Computed values

Formula, Symmetry, Functional, Result
SrAuCrTe3, P21/m, r2SCAN+rVV10, magnetic moment per atom 0.00 μB/atom
PtPd7, Fm-3m, DFT-r2SCAN, calculated Eg 0.00 eV
Ni4NbB2, Cmmm, DFT-r2SCAN, average volume of niobium atoms by Bader partitioning 11.7 Å3; average volume of nickel atoms by Bader partitioning 10.2 Å3; average volume of boron atoms by Bader partitioning 8.2 Å3
Zn2IrTi, Pmmn, DFT-r2SCAN, DOS at EF 0.40 per eV per atom
PaCe2Tl2S6, C2/m, r2SCAN+rVV10, electron DOS effective mass 4.8 mₑ; 300 K effective density of conduction-band states NC 2.6e+20 cm^-3; energy difference from the first conduction band to the next with the same spin 0.00 eV; separation between the spin-up and spin-down conduction band minima 0.27 eV; mh* 12 mₑ; hole density-of-states effective mass 6.3 mₑ
Cu2LaSb2O4Te2, I4/mmm, r2SCAN+rVV10, Sb 5s electron count per atom (filled states) 1.7; occupied Sb 5s band centre relative to EF -8.26 eV; Sb 5p electron count per atom (filled states) 1.6; occupied Sb 5p band centre relative to EF -5.40 eV; O 2p electron count per atom (filled states) 4.9; occupied O 2p band centre relative to EF -4.75 eV
Sc5HfAg4, P4/mmm, DFT-r2SCAN, avg. Bader charge (Sc) 1.45 e; avg. Bader charge (Hf) -1.12 e; avg. Bader charge (Ag) -1.54 e
C12H12ClNO2S3, P-1, DFT-HSE06, calculated direct band gap 2.71 eV; bandgap calculated with spin–orbit coupling (SOC) 2.48 eV
SrAgGa2Ge, Imm2, DFT-r2SCAN, volume per atom 21.2 A^3/atom
CsBiCr2O8, C2/m, DFT-r2SCAN, energy separation between the two highest valence bands 0.75 eV
FeC6O4Cl2·3H2O, C2/c, DFT-HSE06, calculated Eg 1.17 eV
Fe4OF7, Cm, r2SCAN+U shifted to the HSE06 gap, "index of refraction at 589 nm along a principal axis tilted 45° from a 1.65; n (E ∥ b, λ = 589 nm) 1.84; index of refraction at 589 nm for light polarized 20° from the c-axis 1.90"
MgCs2GeTe4, I-42m, r2SCAN+rVV10 shifted to the HSE06 gap, refractive index at 589 nm (E ⊥ c) 2.65; nc(589 nm) 2.87
MnSrCsI6, P1, r2SCAN+U+rVV10, volume per atom 44.0 A^3/atom
Mg3AgAl3Ge2, P-62m, DFT-r2SCAN, avg. Bader charge (Mg) 1.60 e; avg. Bader charge (Ag) -2.98 e; avg. Bader charge (Al) 1.19 e; avg. Bader charge (Ge) -2.69 e
Pb4SnTeS4, R3m, r2SCAN+rVV10, formation energy -0.58 eV/atom